Calculated properties

r²SCAN+U shifted to the HSE06 gap gives CaMoO3 in P21/c a long-wavelength refractive index of 2.49, a high-frequency dielectric constant of 6.19, a static electronic birefringence of 0.359, a Δn at 589 nm of 0.577, an absorption threshold for vertical transitions at α = 1 μm⁻¹ of 1.64 eV and a calculated energy difference ΔE (absorption onset minus band gap) of 0.26 eV.
r²SCAN shifted to the HSE06 gap predicts that tetragonal Na2BaSiO4 in I-42m, tetragonal has a long-wavelength refractive index of 1.67, a high-frequency dielectric constant of 2.78, a refractive index at 589 nm of 1.69, a static electronic birefringence of 0.031, a Δn at 589 nm of 0.033 and an Abbe number Vd of 52.
r²SCAN+rVV10 shifted to the HSE06 gap predicts that Bi2MnSe4 in C2/m has a long-wavelength refractive index of 3.57, a high-frequency dielectric constant of 12.8, a refractive index at 589 nm of 4.80, a static electronic birefringence of 0.234, a Δn at 589 nm of 0.221 and an absorption threshold for vertical transitions at α = 1 μm⁻¹ of 1.85 eV.
r²SCAN shifted to the HSE06 gap gives monoclinic In3HfF9 in Cc, monoclinic a long-wavelength refractive index of 1.73, a high-frequency dielectric constant of 2.99, a refractive index at 589 nm of 1.83, a static electronic birefringence of 0.230, a Δn at 589 nm of 0.362 and an Abbe number Vd of 7.3.
r²SCAN+rVV10 shifted to the HSE06 gap gives HgSb2F12 in P-1 a long-wavelength refractive index of 1.52, a high-frequency dielectric constant of 2.31, a refractive index at 589 nm of 1.53, a static electronic birefringence of 0.011, a Δn at 589 nm of 0.011 and an Abbe number Vd of 59.
r²SCAN+rVV10 shifted to the HSE06 gap gives monoclinic RbCa2PuCl8 in P2/m, monoclinic a long-wavelength refractive index of 1.62, a high-frequency dielectric constant of 2.61, a refractive index at 589 nm of 1.63, a static electronic birefringence of 0.027, a Δn at 589 nm of 0.028 and an Abbe number Vd of 56.
r²SCAN+rVV10 shifted to the HSE06 gap predicts that tetragonal RbSrI2Br in P4/mmm, tetragonal has a long-wavelength refractive index of 1.73, a high-frequency dielectric constant of 3.00, a refractive index at 589 nm of 1.77, a static electronic birefringence of 0.023, a Δn at 589 nm of 0.027 and an Abbe number Vd of 26.
r²SCAN+U shifted to the HSE06 gap predicts that ScCr(BO3)2 in R-3 has a long-wavelength refractive index of 1.89, a high-frequency dielectric constant of 3.58, a refractive index at 589 nm of 1.92, a static electronic birefringence of 0.069, a Δn at 589 nm of 0.073 and an Abbe number Vd of 43.